{"formula": "hexagonal La2O3", "case": "Al_La-Al_La pair, charge +1, spin 1/2, about C1 symmetry, nucleus: La with 7 O at 2.35 to 2.88 Å, 2.75 Å from the atom with the most spin, mean of 2 alike", "xc": "HSE", "remark": "the isotropic part lacks core polarization", "principal ¹³⁹La hyperfine value (smallest in size) [MHz]": -12.8, "principal ¹³⁹La hyperfine value (middle in size) [MHz]": -14.3, "principal ¹³⁹La hyperfine value (largest in size) [MHz]": -16.6}